Calculated properties

Calculations on the (001) Co3 Fe1 Ge1 surface in Cmcm, No. 63 (film 7.9 angstroms in thickness) with PBEsol yield a density of states within about 0.2 eV of the Fermi level of 0.835 states/eV per atom, a spin polarisation near the Fermi level of -52.47 % and a largest spin moment on one atom of 2.894 μB.

Calculations on the (001) O1 Sr1 Y1 surface in C2/m, No. 12 (film 7.8 angstroms in thickness) with HSE06 yield a density of states within about 0.2 eV of the Fermi level of 0.544 states/eV per atom.

Calculations on the (101) La1 Ru2 Sb2 surface in I4/mmm, No. 139 (film 8.2 angstroms in thickness) with PBEsol yield a density of states within about 0.2 eV of the Fermi level of 0.986 states/eV per atom.

Calculations on Ga1 La1 Pt2 in P63/mmc, No. 194 with vdW-DF-C09 yield a density of states within about 0.2 eV of the Fermi level of 0.463 states/eV per atom.

With PBEsol+D3, we obtain for gold(II) fluoride in Cmce, No. 64 a density of states within about 0.2 eV of the Fermi level of 0.477 states/eV per atom.

Calculations on the (11-20) Bi1 In1 N2 Ti4 surface in P-6m2, No. 187 (film 8.0 angstroms in thickness) with N12 yield a density of states within about 0.2 eV of the Fermi level of 0.731 states/eV per atom.

Calculations on the (100) surface of Ag3Cu in P4/nmm (8.5 Å film) with r2SCAN+SOC yield a density of states within about 0.2 eV of the Fermi level of 0.349 states/eV per atom.

With PBEsol, we obtain for C1 Co1 Fe1 Ge2 La2 in Cm, No. 8 a density of states within about 0.2 eV of the Fermi level of 0.646 states/eV per atom, a shear modulus (Hill average) of 48.67 GPa, a Young's modulus (Hill average) of 125.5 GPa, a Poisson's ratio (Hill average) of 0.289, a longitudinal speed of sound in a polycrystal of 4.713 km/s and a transverse speed of sound in a polycrystal of 2.567 km/s.